[ωB97M-V/SMD//B3LYP-D4 with no outer waters] [Pb(H₂PO₄)(H₂O)₄]⁺ dissolved in water, roughly square pyramidal, singlet, ligand bound by 1 phosphoryl O, protonated at phosphoryl O ×2; ligand, in any protonation state: phosphate: Wiberg bond order from Pb to the ligand's phosphoryl O = 0.34, lowest Wiberg bond order from Pb to water = 0.20, highest Wiberg bond order from Pb to water = 0.22